First-principles data

Crystal & Space group & Theory & Result \\
\hline
orthorhombic Pu(HF$_{2}$)F$_{2}$ & Cmcm & r2SCAN+U & V$_{zz}$ at the H nucleus 1.05 ×10²¹ V/m²; H-site field-gradient asymmetry parameter 0.04; absolute value of the nuclear quadrupole coupling constant of hydrogen 0.073 MHz; highest H NQR frequency 0.055 MHz \\
orthorhombic LaCrAl$_{4}$ & Pmma & DFT-r2SCAN & V$_{zz}$ at the La nucleus -2.44 ×10²¹ V/m²; La-site field-gradient asymmetry parameter 0.42; absolute value of the nuclear quadrupole coupling constant of lanthanum 12.1 MHz; highest La NQR frequency 2.56 MHz; V$_{zz}$ at the Cr nucleus 2.63 ×10²¹ V/m²; Cr-site field-gradient asymmetry parameter 0.17 \\